Calculated properties

r2SCAN+rVV10 gives Eu$_{3}$As$_{2}$S$_{8}$ [R$\bar{3}$c, #167] a mean Bader basin volume (Eu) of 20.4 Å³, a mean Bader basin volume (As) of 13.9 Å³ and a mean Bader basin volume (S) of 29.5 Å³.

DFT-r2SCAN gives Ti$_{2}$O(AsO$_{4}$)$_{2}$·H$_{2}$O [C2, #5] a nearest neighbours (H–O) of 0.98 Å, a nearest neighbours (As–O) of 1.68 Å and a nearest neighbours (Ti–O) of 1.79 Å.